{"compound": "HfO2 in the tetragonal P42/nmc structure with La replacing 6.25% of the cations, charge-balanced by vacancies on 1.56% of the O sites", "system": "εxx = εyy = 0% referred to the polar phase's (111) plane, this phase's own lowest-energy orientation, one SQS realization, Hf30La2O63", "method": "DFT-LDA", "remark": "the same calculation in r2SCAN+rVV10 missed its lab check; the tetragonal cell is distorted, and is tetragonal only on average", "mean static permittivity (at fixed strain)": 31.8, "static permittivity normal to the film (at fixed strain, with its fourfold axis at about 55° to the film's normal)": 34.1, "lowest principal static permittivity (at fixed strain)": 23.1, "middle principal static permittivity (at fixed strain)": 29.7, "highest principal static permittivity (at fixed strain)": 42.5}
{"compound": "reaction IrH(CO)4(g) → Ir(s) + 7/4 C(s) + 2 CO2(g) + 1/4 CH4(g)", "method": "optB88-vdW//rev-vdW-DF2", "remark": "this method missed its lab check, putting depositions too far uphill", "electronic reaction energy [eV]": -2.60, "reaction free energy with each gas at 1 bar (200 °C) [eV]": -2.86, "reaction free energy with each gas at 1 bar (300 °C) [eV]": -2.94, "reaction free energy with each gas at 1 bar (400 °C) [eV]": -3.01}
{"compound": "clean Co(0001)", "system": "surface Co atom (bonded to 9 Co, and to F of the adsorbate; 0.1 Å above the adsorbate-free surface's top heavy atom; one of 3 alike) beside intact adsorbed MoF6, θ = 1.19 nm⁻²", "method": "r2SCAN+rVV10", "remark": "at best metastable, as a reacted form is lower", "shortest bond length Co-Co [Å]": 2.43, "longest bond length Co-Co [Å]": 2.53, "bond length Co-F (to the adsorbate) [Å]": 2.03}
{"compound": "reactant complex of the gas-phase reaction Hf(CH3)2Cp2 + Si(O)(OSiH3)3 → Hf(CH2)(CH3)Cp2 + Si(OH)(OSiH3)3", "system": "doublet; second reactant: a molecular model of a non-bridging oxygen, which is an Si-O radical; surface modeled: silica", "method": "ωB97X-D3(BJ)", "C-H distance (bond that the reaction breaks) [Å]": 1.10, "C-H Mayer bond order (bond that the reaction breaks)": 0.81, "O-H distance (bond that the reaction forms) [Å]": 2.22, "O-H Mayer bond order (bond that the reaction forms)": 0.00}
{"compound": "first transition state in the aqueous cleavage of the Si-O bond of Si(OH)2(O⁻)-OSiH3 (a cluster model of SiO2 in an alkali) by water (helped by H3PO4)", "system": "3 further explicit waters, etchant at 1 mol/L, associative path; at this point: Si-O forms", "method": "ωB97M-V/SMD//B3LYP-D4", "Si-O Wiberg bond order (bond to the leaving group)": 0.64, "intrinsic atomic orbital charge on the central Si [e]": 1.89, "intrinsic atomic orbital charge on the leaving O [e]": -1.03, "Si-O Wiberg bond order (forming bond)": 0.25}
{"compound": "a-SiO2 (4.1 OH/nm²)", "system": "bis(cyclopentadienyl)ruthenium adsorbed on a full inhibitor layer of butylphosphonic acid (bound by BuPO3H2 + OH* → PC4H10O3* + H2O; 3.4 per nm²), 1.45 nm² supercell", "method": "transition-state theory on HSE06-D3(BJ)//r2SCAN+rVV10", "remark": "not checked against measurements; one patch of a glass that a learned potential made; the slab has a lower form; with estimated vibrations", "Arrhenius activation energy of molecular desorption (250 °C) [eV]": 0.69, "log10 of the rate constant of molecular desorption in s⁻¹ (150 °C)": 8.1, "log10 of the rate constant of molecular desorption in s⁻¹ (250 °C)": 9.7, "log10 of the rate constant of molecular desorption in s⁻¹ (350 °C)": 10.7}
{"compound": "Au single atom on free-standing 1L 1H-MoS2 with an opposite-face S divacancy at minimum separation, at 2% biaxial tensile strain", "method": "HSE06+rVV10 on r2SCAN+rVV10 geometries", "remark": "the same calculation in r2SCAN+rVV10 missed its lab check", "binding energy (at its deepest site, against the free atom, positive if bound) [eV]": 3.53, "energy relative to an adatom on the pristine sheet (at its deepest site) [eV]": -2.71}
{"compound": "CH3CCC(CH3)O(ads) on NiAl(110) with Al/Ni termination", "method": "rev-vdW-DF2", "zero-point energy change on adsorption [eV]": 0.03, "net Bader charge on the adsorbate [e]": -1.63, "work function change on adsorption (one adsorbate per 0.94 nm²) [eV]": -0.85, "highest harmonic wavenumber of the adsorbate [cm-1]": 3051}
{"compound": "Ti2P", "space_group": "P-62m", "system": "structure optimized with r2SCAN", "method": "r²SCAN", "product ρλ of resistivity and mean free path (constant mean free path, along a) [×10⁻¹⁶ Ω m²]": 19.7, "product ρλ of resistivity and mean free path (constant mean free path, along c) [×10⁻¹⁶ Ω m²]": 22.4, "product ρλ of resistivity and mean free path (constant mean free path, from the conductivity's mean over directions) [×10⁻¹⁶ Ω m²]": 20.5}
{"compound": "Al(CH3)F* on Mo(110)", "method": "optB88-vdW//rev-vdW-DF2", "remark": "the same calculation in rev-vdW-DF2 missed its lab check; some starts fell apart, so it may be short-lived", "formation energy (against Al(s), CH4(g), HF(g) and H2(g)) [eV]": -2.29}
{"compound": "amorphous SiBCN with 8 at.% H (Si28B24N54C8H10 model)", "system": "reaction Si-N + H2 → Si-H + H-N of one molecule with one Si-N bond, one representative scissile bond (1.74 Å), attacked Si centre bound to 4 N, leaving-group N bound to 1 B and 2 Si at 116° and 121° to the scissile bond", "method": "rev-vdW-DF2 on r2SCAN+rVV10 geometries", "remark": "not checked against measurements; the glass is a bond-switching model; other bonds change too; this glass's gap and easiest reactions may be those of defects", "energy of the molecule beside the bond before it reacts (relative to the free gas and the empty glass) [eV]": 0.44}
{"compound": "cuprite copper(I) oxide", "system": "nitrogen–nitrogen defect pair (N(O)–N(O)), charge -1, D2d symmetry, local vibrational mode: the 3rd highest of 3, shared by the defect's N and N, 2-fold degenerate", "method": "RPBE at r2SCAN's lattice", "remark": "its lab check passed, but had no case like this", "harmonic wavenumber [cm-1]": 711}
{"compound": "addition reaction RuO4 + SiH2Cl2 → RuO3(SiH2ClO)Cl in the gas phase", "method": "transition-state theory with Eckart tunneling on PW6B95-D3(BJ)//ωB97X-D3(BJ)", "remark": "not checked against measurements; may be far slower at low pressure", "log10 of the rate constant in cm³ molecule⁻¹ s⁻¹ (100 °C, high-pressure limit)": -29.2, "log10 of the rate constant in cm³ molecule⁻¹ s⁻¹ (200 °C, high-pressure limit)": -25.9, "log10 of the rate constant in cm³ molecule⁻¹ s⁻¹ (300 °C, high-pressure limit)": -23.8, "log10 of the rate constant in cm³ molecule⁻¹ s⁻¹ (400 °C, high-pressure limit)": -22.3}
{"compound": "gas-phase dissociative ionization e⁻ + InH2(tBu) → InH2 + tBu⁺ + 2 e⁻", "method": "PBE0-D3(BJ)//ωB97X-D3(BJ)", "remark": "not checked against measurements", "thermochemical threshold energy at 0 K [eV]": 8.78}
{"compound": "amorphous InGaZnO4 of low density (5.24 g/cm³)", "system": "Ga atom (neighbours O at 1.82, 1.86 and 1.94 Å; H at 1.62 Å; nearest metal Ga at 2.94 Å; 1.62 Å from the defect) at interstitial H (charge -1; as H on metal; nearest metals Ga at 1.6 Å, Zn at 1.8 Å, Ga at 3.0 Å, Zn at 3.2 Å and Ga at 3.3 Å)", "method": "r²SCAN", "remark": "not checked against measurements; a learned potential made the glass; usually not the lowest form at this charge; without the cell's charged background, about 0.2 eV higher per unit of positive charge; with the core hole its sign may differ", "initial-state Ga 1s binding-energy shift (relative to its element's mean in the defect-free film) [eV]": 0.13, "initial-state Ga 1s binding-energy shift (relative to the same atom without the defect) [eV]": 0.21}
{"compound": "a-Al2O3 (7.2 OH/nm²)", "system": "reaction [C5H9O2]* + MoO2Cl2 → Cl* + [C5H9O2]MoO2Cl* at a full inhibitor layer of pivalic acid (bound by tBuCOOH + OH* → C5H9O2* + H2O; 3.6 per nm²), 1.11 nm² supercell", "method": "HSE06-D3(BJ)//r2SCAN+rVV10", "remark": "not checked against measurements; a higher saddle may lie on the way; an unconfirmed saddle; one patch of a glass that a learned potential made; the slab has a lower form", "transition-state energy (relative to the separated reactants) [eV]": 1.82, "activation barrier (from the adsorbed state) [eV]": 2.21}